Simulation summary

r2SCAN run on Sr₂NiPd (space group P6₃/mmc, No. 194) finished: volume = 31.2 Å³ per atom